Ru3CuAl2 (P-3m1), (10-10) surface, 10.9 Å film; GGA-PBEsol; surface energy σ: 2.5 J m-2
FeGeK$_{2}$Te$_{4}$ (I$\bar{4}$2m, tetragonal), silver atom occupying an iron lattice site (Ag$_{Fe}$), 1 in 4; r²SCAN; calculated energy of the lowest unoccupied state relative to the highest occupied state: 0.000 eV
GeSnO4 (I41md); WC; V/N: 11 Å³ per atom
NiGaO3 (R-3), (100) surface, 8.2 Å film; HSE; E$_{vac}$ − E$_{CBM}$: 7.2 eV
Ag$_{3}$AuS$_{2}$(010) (Ibam, orthorhombic), 12.7 Å film; HSE; E$_{vac}$ − E$_{CBM}$: 3.2 eV
AlC$_{2}$SiTi$_{4}$ (P$\bar{6}$m2, hexagonal), neutral titanium monovacancy (V$_{Ti}$) (site 1 of 2), 32-atom cell; r²SCAN; average outward relaxation of the first-neighbor shell around the defect: 0.078 angstrom; maximum host-atom displacement: 0.153 angstrom
Al$_{3}$As$_{8}$Ga$_{2}$In$_{3}$ (P222, orthorhombic), tin atom occupying an indium lattice site (Sn$_{In}$) (site 2 of 3), 1 in 6; DFT-LDA (remark: doubtful: it includes the strain energy of another functional's geometry); energy of substitution: 1.0 eV
CN$_{5}$O$_{2}$Rb (P1, triclinic), sodium atom occupying a rubidium lattice site (Na$_{Rb}$), 1 in 4; r²SCAN; lattice parameter along the a axis: 5.177 angstrom; b-axis length: 6.383 angstrom; c-axis length: 8.700 angstrom; average nearest-neighbor distance at the 8-coordinate dopant site: 2.885 angstrom; ΔV/V (per-atom volumes): -3.543 %
Fe4B3 (C2/c), (001) surface, 7.4 Å film; GGA-PBEsol; average nearest-neighbor distance: 1.919 angstrom; separation of the film's two opposite outermost atomic planes: 6.386 angstrom; separation of the closest pair of atoms: 1.798 angstrom
Li$_{8}$O$_{6}$Pt (R$\bar{3}$, rhombohedral), manganese atom occupying a lithium lattice site (Mn$_{Li}$) (12-fold site), 6.25% Mn; HSE; lattice parameter along the a axis: 5.321 angstrom; c-axis length: 15.21 angstrom; average nearest-neighbor distance at the 12-coordinate dopant site: 2.433 angstrom; ΔV/V (per-atom volumes): 5.341 %
InSb$_{2}$Te$_{4}$ (R$\bar{3}$m, rhombohedral), two-dimensional (2D) nanosheet, 2 layers; r2SCAN+D3(BJ) (remark: doubtful: two programs disagree under rev-vdW-DF2); cleavage energy E$_{cl}$: 0.4 J m-2
As$_{4}$La$_{8}$PSb$_{3}$ (I4/mmm, tetragonal); GGA-PBEsol; energy of mixing ΔE$_{mix}$ (reference states: La$_{2}$AsSb and La$_{2}$AsP, both in space group P4/mmm): 1.747 meV atom⁻¹
IrLa$_{2}$O$_{2}$P$_{2}$Rh (P$\bar{4}$m2, tetragonal), manganese atom occupying a rhodium lattice site (Mn$_{Rh}$), 1 in 4; r2SCAN+rVV10 (remark: doubtful: it includes the strain energy of another functional's geometry); energy of substitution: -0.2 eV
CaCo$_{2}$P$_{2}$ (P3$_{2}$21, trigonal), rhodium atom occupying a cobalt lattice site (Rh$_{Co}$) (site 2 of 2), 1 in 12; HISS (remark: doubtful: the k-points may have missed a band edge, or a crossing of bands); calculated max. energy gap near E$_{F}$: 0.832 eV; calculated energy of the lowest unoccupied state relative to the highest occupied state: 0.832 eV
fluorite-type In$_{2}$Pt, tin atom occupying a platinum lattice site (Sn$_{Pt}$), 25% Sn; SG4; electronic DOS in a window of about ±0.4 eV centered on the Fermi energy: 0.318 states/eV per atom
Mg2Pd5Au5 (C2/m); r²SCAN; V/N: 16 Å³ per atom